DFT results

- wurtzite GaAs (P63mc): r2SCAN phonon contribution to the Helmholtz free energy (T = 50 K) 33 meV atom⁻¹, phonon contribution to the Helmholtz free energy (T = 100 K) 30 meV atom⁻¹, phonon contribution to the Helmholtz free energy (T = 200 K) 12 meV atom⁻¹, phonon contribution to the Helmholtz free energy (T = 298 K) -17 meV atom⁻¹, phonon contribution to the Helmholtz free energy (T = 600 K) -147 meV atom⁻¹, phonon contribution to the Helmholtz free energy (T = 1000 K) -378 meV atom⁻¹
- L10-ordered FeAu: r2SCAN phonon contribution to the Helmholtz free energy (T = 50 K) 23 meV atom⁻¹, phonon contribution to the Helmholtz free energy (T = 100 K) 18 meV atom⁻¹, phonon contribution to the Helmholtz free energy (T = 200 K) -6 meV atom⁻¹, phonon contribution to the Helmholtz free energy (T = 298 K) -42 meV atom⁻¹, phonon contribution to the Helmholtz free energy (T = 600 K) -196 meV atom⁻¹, phonon contribution to the Helmholtz free energy (T = 1000 K) -459 meV atom⁻¹
- Mg2HfZrN4 (P2/m): r2SCAN phonon contribution to the Helmholtz free energy (T = 50 K) 68 meV atom⁻¹, phonon contribution to the Helmholtz free energy (T = 100 K) 67 meV atom⁻¹, phonon contribution to the Helmholtz free energy (T = 200 K) 60 meV atom⁻¹, phonon contribution to the Helmholtz free energy (T = 298 K) 45 meV atom⁻¹, phonon contribution to the Helmholtz free energy (T = 600 K) -35 meV atom⁻¹, phonon contribution to the Helmholtz free energy (T = 1000 K) -197 meV atom⁻¹
- β′-lithium nickel phosphate: r2SCAN+U phonon contribution to the Helmholtz free energy (T = 50 K) 89 meV atom⁻¹, phonon contribution to the Helmholtz free energy (T = 100 K) 88 meV atom⁻¹, phonon contribution to the Helmholtz free energy (T = 200 K) 82 meV atom⁻¹, phonon contribution to the Helmholtz free energy (T = 298 K) 70 meV atom⁻¹, phonon contribution to the Helmholtz free energy (T = 600 K) 1 meV atom⁻¹, phonon contribution to the Helmholtz free energy (T = 1000 K) -143 meV atom⁻¹
- niobium diantimonide (No. 12): r2SCAN phonon contribution to the Helmholtz free energy (T = 50 K) 28 meV atom⁻¹, phonon contribution to the Helmholtz free energy (T = 100 K) 25 meV atom⁻¹, phonon contribution to the Helmholtz free energy (T = 200 K) 5 meV atom⁻¹, phonon contribution to the Helmholtz free energy (T = 298 K) -26 meV atom⁻¹, phonon contribution to the Helmholtz free energy (T = 600 K) -163 meV atom⁻¹, phonon contribution to the Helmholtz free energy (T = 1000 K) -404 meV atom⁻¹
- Ti6CO2 (No. 162): r2SCAN phonon contribution to the Helmholtz free energy (T = 50 K) 59 meV atom⁻¹, phonon contribution to the Helmholtz free energy (T = 100 K) 58 meV atom⁻¹, phonon contribution to the Helmholtz free energy (T = 200 K) 49 meV atom⁻¹, phonon contribution to the Helmholtz free energy (T = 298 K) 33 meV atom⁻¹, phonon contribution to the Helmholtz free energy (T = 600 K) -56 meV atom⁻¹, phonon contribution to the Helmholtz free energy (T = 1000 K) -231 meV atom⁻¹
- AgBiP2Se6 (R-3): r2SCAN+rVV10 phonon contribution to the Helmholtz free energy (T = 50 K) 29 meV atom⁻¹, phonon contribution to the Helmholtz free energy (T = 100 K) 22 meV atom⁻¹, phonon contribution to the Helmholtz free energy (T = 200 K) -4 meV atom⁻¹, phonon contribution to the Helmholtz free energy (T = 298 K) -41 meV atom⁻¹, phonon contribution to the Helmholtz free energy (T = 600 K) -195 meV atom⁻¹, phonon contribution to the Helmholtz free energy (T = 1000 K) -459 meV atom⁻¹
- PtSc6O12 (No. 148): r2SCAN phonon contribution to the Helmholtz free energy (T = 50 K) 67 meV atom⁻¹, phonon contribution to the Helmholtz free energy (T = 100 K) 66 meV atom⁻¹, phonon contribution to the Helmholtz free energy (T = 200 K) 58 meV atom⁻¹, phonon contribution to the Helmholtz free energy (T = 298 K) 44 meV atom⁻¹, phonon contribution to the Helmholtz free energy (T = 600 K) -38 meV atom⁻¹, phonon contribution to the Helmholtz free energy (T = 1000 K) -201 meV atom⁻¹